First-principles data

crystal  symmetry  functional  result
CaFeSbO5  C2/c  DFT-HSE06  calculated least direct gap 4.02 eV; calculated band gap with spin-orbit coupling 4.02 eV
CeZrMoO6  P42nm  DFT-HSE06  calculated least direct gap 1.52 eV